Calculations on Ca_{Zr} in baddeleyite (zirconium dioxide) (site fraction 1/8) with mBEEF (remark: doubtful: it includes the strain energy of another functional's geometry) yield a substitutional energy of 6.68 eV. With vdW-DF2, we obtain for the (110) surface plane of CoPdNi₂ (P4/mmm, no. 123) (5.4-Å-thick slab) a net magnetic moment μ of 0.87 μB/atom. With r2SCAN, we obtain for Ni₃PdCu (Cmcm, no. 63) a net magnetic moment μ of 0.48 μB/atom. With r2SCAN+rVV10, we obtain for Y_{Zn} (site 4 of 4) in Cd₃Zn₄O₇ (Cm, no. 8) (site fraction 1/8) a computed max. energy gap near E_F of 0.564 eV and a computed HOMO-LUMO energy gap ΔE_HL of 0.000 eV. With HISS, we obtain for Cd₄Zn₄S₇Se (P3m1, no. 156) a computed max. energy gap near E_F of 2.773 eV and a computed HOMO-LUMO energy gap ΔE_HL of 2.773 eV. Calculations on Rh5CuAl4 (P4/mmm) with SevenNet-l3i5 (machine-learned potential) yield a formation energy of -0.92 eV/atom. With r2SCAN, we obtain for the (100) surface plane of BaPdAlSi₂ (I-4m2, no. 119) (8.6-Å-thick slab) a specific surface energy of 0.91 J/m2. With r2SCAN, we obtain for the (10-10) surface of SrPdIn (P-62m) (6.5 Å film) a mean NN distance of 2.902 Å, a distance between the top and bottom atomic planes of the slab of 5.370 Å and a minimum atomic pair distance r_min of 2.745 Å. With PBEsol, we obtain for Ta₆Mo₂W₃Co (Immm, no. 71) a V/N of 16.1 Å³/atom. Calculations on La_{Y} in YAu₈Al₂ (C2/m, no. 12) (site fraction 1/4) with r2SCAN yield a density of states within about 0.4 eV of the Fermi energy of 0.283 states/eV per atom. Calculations on Ag2Cu7 (Immm) with EAM (force field) yield a lowest optical phonon frequency at Γ (imaginary shown as negative) of 55.35 1/cm. Calculations on Co_{Al}⁰ (next to 6 Al, 4 Ni and 4 Ru) in Ru₃CoNi₂Al₆ (Amm2, no. 38) (calculated in a cell of 24 atoms) with r2SCAN yield a mean outward NN displacement Δr around the defect of -0.006 Å and a largest host-atom relaxation distance of 0.023 Å. Calculations on Bi_{In} in In₃Te₄ (P-43m, no. 215) (site fraction 1/12) with vdW-DF3-opt2 yield a density of states within about 0.4 eV of the Fermi energy of 0.371 states/eV per atom. With PBEsol, we obtain for IrRh₂Co₄Ni (I4/mmm, no. 139) a formation energy of 0.05 eV/atom. Calculations on a (11-20) thin film of KZnP (thickness t ≈ 10 Å (ordered-cell indices), Rb substitution at the outermost K sites) with r2SCAN yield a VBM depth below vacuum of 3.38 eV. With r2SCAN, we obtain for Mn substituting for Pt in HfPtSi (Pnma) (1 in 8) a substitutional energy of 1.31 eV. With PET-MAD-S 1.6 (machine-learned potential), we obtain for Ag_{Ga} in Ta₂GaC MAX phase (P6₃/mmc, no. 194) (site fraction 1/8) a substitutional energy of 1.35 eV. With vdW-DF3-opt1, we obtain for a neutral Ni vacancy in Sc3Pd2Ni (P4/mmm) (24-atom cell) a density of states within about 0.4 eV of the Fermi energy of 0.755 states/eV per atom. With HSE06+D3, we obtain for TiS3 (P21/m) a computed band gap E_g of 1.05 eV. Measurements on it find a band gap of 1.3 eV. With r2SCAN, we obtain for Pt₃Ge (C2/m, no. 12) a density of states within about 0.4 eV of the Fermi energy of 0.327 states/eV per atom. With v2-sregTM, we obtain for the (11-20) surface plane of LaFeSi₂ (R-3m, no. 166) (7.8-Å-thick slab) a density of states within about 0.2 eV of the Fermi energy of 0.668 states/eV per atom, a spin polarization near the Fermi level of -19.03 % and a maximum spin magnetic moment on a single atom of 2.048 μB. Calculations on the (010) surface plane of FePd₆Au₅ (Cmmm, no. 65) (6.0-Å-thick slab) with HSE06 yield a spin polarization near the Fermi level of -36.05 % and a maximum spin magnetic moment on a single atom of 3.893 μB. Calculations on the (110) surface of Sc2FeAg (P4/mmm) (4.4 Å film) with rMS-RPBEl (remark: doubtful) yield a workfunction of 2.84 eV. Calculations on Sn_{Co} in double perovskite Sr₂CoNbO₆ (Fm-3m, no. 225) (site fraction 1/4) with r2SCAN (remark: doubtful: the cells may be in different spin or electronic states, so their differences needn't come from the stated change) yield a lattice parameter a of 7.958 Å, an average distance from the dopant site to its 6 nearest neighbors of 2.041 Å and a volumetric strain based on volume per atom of 7.447 %. With PET-MAD-S 1.6 (machine-learned potential), we obtain for the (001) surface plane of MgZnGa (C2/m, no. 12) (14.8-Å-thick slab) a specific surface energy of 0.76 J/m2. Calculations on the (11-20) surface plane of Ca₄Ag₂ZnGa (R-3m, no. 166) (7.7-Å-thick slab) with WC (remark: doubtful) yield a density of states within about 0.2 eV of the Fermi energy of 0.813 states/eV per atom. With r2SCAN, we obtain for a neutral Nb vacancy in NbNiCuAl (F-43m) (32-atom cell) a density of states within about 0.4 eV of the Fermi energy of 0.353 states/eV per atom. Calculations on the (11-20) surface plane of BaMgPdAl (R3m, no. 160) (11.2-Å-thick slab) with mBEEF yield a density of states within about 0.2 eV of the Fermi energy of 0.723 states/eV per atom. Calculations on the (101) surface of Nb4WSi3 (I4/mcm) (11.2 Å film) with r2SCAN+SOC yield a workfunction of 4.04 eV. With HSE06, we obtain for Cd2Hg2Zn3Te7 (Cm) a computed max. energy gap near E_F of 0.995 eV and a computed HOMO-LUMO energy gap ΔE_HL of 0.995 eV. Calculations on a (110) thin film of CuAl₅ (film thickness ~9 Å, {111}-oriented with respect to the parent cubic axes) with PBEsol yield a workfunction of 3.94 eV. With LDA, we obtain for Zn substituting for B (next to 3 As and 1 P) in B4NP2As (Cm) (1 in 16) a density of states within about 0.4 eV of the Fermi energy of 0.070 states/eV per atom.